Crystal & Space group & Case & Method & Remark & Result \\
\hline
CaP$_2$O$_6$ & C2/m, monoclinic & - & PET-MAD-S 1.6 (machine-learned potential) & without LO-TO splitting & maximum zone-center phonon frequency (no LO-TO splitting) 1276 cm-1 \\
Ti$_2$TaS$_5$Se & P3m1, trigonal & 6 GPa & r2SCAN+rVV10 & - & DOS near E$_F$ (about ±0.2 eV) 0.298 states/eV per atom \\